Calculated properties

We ran DFT (r2SCAN) on the complex formed by a Si dopant on an In site and a vacant In site in cubic InP (F4̄3m) (charge -2, Cs symmetry, local vibrational mode: the 5th highest of 6 found about its light atoms, in a phonon gap) (remark: its lab check passed, but had no case like this; further local modes may be missing) and found that its change in harmonic wavenumber when the defect's silicon-28 atom is replaced by silicon-30 is -2.0 cm-1.
We ran DFT (r2SCAN) on the complex formed by a C dopant on a Si site and a C dopant on a Si site in β-Si₃N₄ (charge +1, Cs symmetry, local vibrational mode: the highest of 5, mainly a stretch of N-C) and found that its ¹²C→¹³C isotope shift of the harmonic frequency with both defect C atoms substituted is -31.1 cm-1 and its isotopic shift in harmonic frequency on replacing ¹⁴N with ¹⁵N at a site 1.37 Å from the defect's C is -10.8 cm-1.
We ran DFT (r2SCAN) on an Al dopant on a La site in hexagonal La₂O₃ (P3̄m1) (charge 0, C3 but nearly C3v symmetry, local vibrational mode: the 2nd highest of 3, mostly of atoms other than the defect's Al) (remark: its lab check passed, but had no case like this) and found that its Δω_harm (¹⁶O → ¹⁸O at an O site 1.81 Å from the defect Al) is -12.7 cm-1.
We ran DFT (r2SCAN) on the complex formed by a vacant Al site and H in an interstitial position in wurtzite AlN (P6₃mc) (charge 0, Cs symmetry, local vibrational mode: the 2nd highest of 3, a bend or wag of H across its bond to N) (remark: the ground state's spin is unsure) and found that its isotopic shift in harmonic frequency on replacing ¹⁴N with ¹⁵N at a site 1.03 Å from the defect's H is -3.3 cm-1.
When the complex formed by an Al dopant on a Ga site and H in an interstitial position in wurtzite GaN (charge +1, Cs symmetry, local vibrational mode: the 2nd highest of 6) is calculated with DFT (r2SCAN) (remark: may lie within the host's longitudinal optical band), the H→D isotope shift of the defect's harmonic vibrational frequency is -3.7 cm-1, the ratio of harmonic wavenumbers before and after replacing the H atom in the defect with deuterium is 1.005 and the isotopic frequency shift Δν in the harmonic approximation (nitrogen-15 replacing one nearby nitrogen-14) is -5.5 cm-1.
When Si on Hf's site next to interstitial H in HfO2 (Pca21) (charge -1, C1 symmetry, local vibrational mode: the 5th highest of 6, mainly a stretch of O-Si) is calculated with DFT (r2SCAN) (remark: its lab check passed, but had no case like this), the change in harmonic wavenumber when the defect's silicon-28 atom is replaced by silicon-30 is -7.1 cm-1 and the Δω_harm (¹⁶O → ¹⁸O at an O site 1.66 Å from the defect Si) is -29.5 cm-1.
We ran DFT (r2SCAN) on interstitial H in zinc-blende AlAs (F-43m) (charge +1, Cs but nearly C3v symmetry, local vibrational mode: the highest of 6, mainly a stretch of As-H) (remark: rough, as the stretch pulls hard on its neighbours) and found that its H→D isotope shift of the defect's harmonic vibrational frequency is -619.5 cm-1 and its ratio of harmonic wavenumbers before and after replacing the H atom in the defect with deuterium is 1.408.
When interstitial N next to interstitial O in diamond cubic Si (Fd-3m) (charge +1, Cs symmetry, local vibrational mode: the 4th highest of 6) is calculated with DFT (r2SCAN), the change in harmonic vibrational frequency upon ¹⁸O labeling of the ¹⁶O atom of the defect is -3.2 cm-1 and the ²⁸Si→³⁰Si isotope shift of the harmonic frequency for one Si atom 1.74 Å from the defect's N is -10.3 cm-1.
When the complex formed by a C dopant on an O site and a Ge dopant on a Si site in α-quartz SiO₂ (P3₂21) (charge -1, C1 symmetry, local vibrational mode: the only one, an asymmetric Si-C-Ge stretch, in a phonon gap) is calculated with DFT (r2SCAN) (remark: its lab check passed, but had no case like this), the Δω_harm (¹²C→¹³C at defect C) is -25.8 cm-1.
We ran DFT (r2SCAN) on the complex formed by a N dopant on a S site and H in an interstitial position in molybdenite (MoS₂) (P6₃/mmc) (2H polytype, at the measured lattice, charge 0, C3v symmetry, local vibrational mode: the 4th highest of 5, 2-fold degenerate) and found that its H→D isotope shift of the defect's harmonic vibrational frequency is -39.0 cm-1, its ratio of harmonic wavenumbers before and after replacing the H atom in the defect with deuterium is 1.079 and its ν_harm(¹⁵N) − ν_harm(¹⁴N) for isotopic substitution of the defect N is -14.1 cm-1.
We ran DFT (r2SCAN) on the complex formed by a C-on-Si antisite defect and the C self-interstitial in 4H-SiC (P6₃mc) (4H polytype, charge -1, Cs symmetry, local vibrational mode: the highest of 2, shared by the defect's C and C) and found that its ¹²C→¹³C isotope shift of the harmonic frequency with both defect C atoms substituted is -51.5 cm-1.
When the complex formed by H in an interstitial position and H in an interstitial position in 2H-WS₂ (P6₃/mmc) (2H polytype, at the measured lattice, charge 0, C2h symmetry, local vibrational mode: the 2nd highest of 5, mainly a rattling of the whole H2 molecule) is calculated with DFT (r2SCAN), the change in harmonic vibrational wavenumber upon substituting deuterium for both hydrogen atoms in the defect is -192.3 cm-1 and the ν(H)/ν(D) (harmonic, H → D at both defect H atoms) is 1.359.
When C on O's site next to Mg on Zr's site in monoclinic ZrO2 (P21/c) (charge +4, at a 3-fold site of O, C1 symmetry, local vibrational mode: the 3rd highest of 3, mostly of atoms other than the defect's C) is calculated with DFT (r2SCAN) (remark: its lab check passed, but had no case like this), the Δω_harm (¹²C→¹³C at defect C) is -1.5 cm-1.
We ran DFT (r2SCAN) on the complex formed by a B dopant on a Mg site and a Ti dopant on a Mg site in rock-salt MgO (charge +2, C1 but nearly Cs symmetry, local vibrational mode: the 4th highest of 4) (remark: its lab check passed, but had no case like this) and found that its change in harmonic wavenumber when the defect's boron-11 atom is replaced by boron-10 is 21.4 cm-1.
When a vacancy of Ga next to interstitial H in beta-Ga2O3 (C2/m) (charge -1, at a 4-fold site of Ga, Cs symmetry, local vibrational mode: the 2nd highest of 2, a bend or wag of H across its bond to O) is calculated with DFT (r2SCAN), the Δω_harm (¹⁶O → ¹⁸O at an O site 0.97 Å from the defect H) is -6.0 cm-1.
When the complex formed by a Ta dopant on a Hf site and H in an interstitial position in ZrHfO₄ (Pc) (polar orthorhombic phase, Hf and Zr in alternate (001) planes, charge -2, C1 symmetry, local vibrational mode: the highest of 3) is calculated with DFT (r2SCAN), the H→D isotope shift of the defect's harmonic vibrational frequency is -533.2 cm-1 and the ratio of harmonic wavenumbers before and after replacing the H atom in the defect with deuterium is 1.406.
We ran DFT (r2SCAN) on the complex formed by a N dopant on an O site and a Si dopant on an Al site in α-Al₂O₃ (charge 0, C1 symmetry, local vibrational mode: the only one, mainly a stretch of Si-N) (remark: its lab check passed, but had no case like this) and found that its ν_harm(¹⁵N) − ν_harm(¹⁴N) for isotopic substitution of the defect N is -23.6 cm-1 and its change in harmonic wavenumber when the defect's silicon-28 atom is replaced by silicon-30 is -3.5 cm-1.
We ran DFT (r2SCAN) on the complex formed by a Li dopant on a Zn site and a N dopant on an O site in ZnGaInO₄ (P2/m) (Ga and Zn ordered in rows, charge +3, C1 symmetry, local vibrational mode: the highest of 3 found about its light atoms) (remark: its lab check passed, but had no case like this; further local modes may be missing) and found that its ν_harm(¹⁵N) − ν_harm(¹⁴N) for isotopic substitution of the defect N is -21.3 cm-1 and its Δω_harm (¹⁶O → ¹⁸O at an O site 1.33 Å from the defect N) is -21.3 cm-1.
We ran DFT (r2SCAN) on the complex formed by a C dopant on an O site and a Mo dopant on an In site in bixbyite In₂O₃ (Ia3̄) (charge +1, C1 symmetry, local vibrational mode: the only one, mainly a stretch of Mo-C) (remark: its lab check passed, but had no case like this) and found that its Δω_harm (¹²C→¹³C at defect C) is -34.8 cm-1.
When the complex formed by a Ge dopant on an Y site and a N dopant on an O site in cubic Y₂O₃ (charge +4, C1 symmetry, local vibrational mode: the highest of 4 found about its light atoms) is calculated with DFT (r2SCAN) (remark: its lab check passed, but had no case like this), the ν_harm(¹⁵N) − ν_harm(¹⁴N) for isotopic substitution of the defect N is -19.8 cm-1.
We ran DFT (r2SCAN) on the complex formed by a B dopant on a Si site and a F dopant on an O site in HfSiO₄ (I4₁/amd) (charge 0, Cs symmetry, local vibrational mode: the highest of 3) (remark: its lab check passed, but had no case like this) and found that its change in harmonic wavenumber when the defect's boron-11 atom is replaced by boron-10 is 41.0 cm-1 and its Δω_harm (¹⁶O → ¹⁸O at an O site 1.39 Å from the defect B) is -7.4 cm-1.